Ga3SbAs2 (I-4m2, no. 119) by WC => calculated band-gap energy 0.00 eV
Ca2VO4 (Pbam, no. 55), (010)-layered antiferromagnetic order by DFT (r2SCAN) => density 3.867 g/cm^3, mean nearest-neighbor separation 2.045 Å
Fe2Pt2CuNi2 (C2/m, no. 12) by DFT (r2SCAN) => near-Fermi-level density of states (DOS, window half-width ≈ 0.2 eV) 0.741 states/eV per atom, spin polarisation near the Fermi level -61.51 %, largest atomic spin magnetic moment 3.108 μB
TaPCl (Cm, no. 8), -1% biaxial strain parallel to (001) by DFT (r2SCAN) => calculated band-gap energy 0.00 eV
Ag3BiSe4 (I-42m, no. 121), +2.4% biaxial strain parallel to (001) by MS2 => calculated band-gap energy 0.00 eV
MnAu6Ag2 (C2/m) by r2SCAN+rVV10 (remark: doubtful: it includes the strain energy of another functional's geometry) => E_f -0.14 eV/atom
Co2Ni3Cu2Al7 (Amm2, no. 38) by MACE-MPA-0 (machine-learned potential) => E_f -0.52 eV/atom
LaPtIn4Ga2 (P4/mmm, no. 123), -3% biaxial strain parallel to (001) by PET-OMat-S (machine-learned potential) => total energy per atom referenced to zero strain 7.550 meV atom⁻¹, half-trace of the in-plane stress tensor (compression negative) -1.655 GPa
K2NiF4-type La2NiO4 by rMS-RPBEl (remark: not the ground state) => magnetization M 0.28 Bohr magnetons per atom
FeCoAl (I4mm, no. 107) by SevenNet-0 (machine-learned potential) (remark: doubtful: it relaxed to a cell whose proportions differ from the given one's by over 8%) => E_f -0.36 eV/atom
C8H4N2S2 (P2_1/c, no. 14), pressurized to 6 GPa by HSE06+D3 => maximum first-shell bond length around hydrogen 1.078 Å, ΔV/V_0 -22.00 %
Ca2MgHgP4 (I-4m2, no. 119) by MACE-MPA-0 (machine-learned potential) => frequency of the lowest Γ-point optical mode (negative values denote imaginary frequencies) -351.9 1/cm
In3AlGaPAs4 (C2) by DFT (PBEsol) => V/N 25.3 A^3/atom
CaSc2FeO6 (R-3, no. 148) by sX-LDA => calculated band-gap energy 1.22 eV
C10H4Br2N4S4 (P2_1/c, no. 14) by HSE06+D3(BJ) (remark: without LO-TO splitting) => ω_max(Γ) 3248 1/cm
Ti3NbSi2 (Fmm2) by PET-OMat-S (machine-learned potential) => V/N 15.8 A^3/atom
WSnS2Se2 (P-3m1, no. 164) by r2SCAN+rVV10 => E_f -0.41 eV/atom
OsTlBr6 (R-3m, no. 166), +0.75% [11-20] uniaxial strain by SevenNet-0 (machine-learned potential) => V/N 35.4 A^3/atom
Au2HgSnS2Te2 (Fmm2, no. 42) by SCAN => near-Fermi-level density of states (DOS, window half-width ≈ 0.2 eV) 0.094 states/eV per atom
VNb2Mn3 (I4/mmm, no. 139), same cell size and shape as TaNb2Mn3 by BEEF-vdW => near-Fermi-level density of states (DOS, window half-width ≈ 0.4 eV) 0.616 states/eV per atom
Hf4InC2Bi (P-6m2), on the lattice of Hf4InC2Sb by DFT (LDA) => near-Fermi-level density of states (DOS, window half-width ≈ 0.2 eV) 0.288 states/eV per atom
NiO2 (P6_3mc, no. 186) by HSE06+D3(BJ) => bulk modulus 84 GPa
Al3B3N5Sb (Cm, no. 8) by r2SCAN+D3(BJ) => near-Fermi-level density of states (DOS, window half-width ≈ 0.4 eV) 0.138 states/eV per atom
MnFe3Al4 (P4/mmm, no. 123) by r2SCAN+rVV10 (remark: doubtful: the cells may be in different spin or electronic states, so their differences needn't come from the stated change) => near-Fermi-level density of states (DOS, window half-width ≈ 0.2 eV) 0.508 states/eV per atom, spin polarisation near the Fermi level -22.03 %, largest atomic spin magnetic moment 2.899 μB, orbital moment m_orb of the most strongly magnetic element 0.019 μB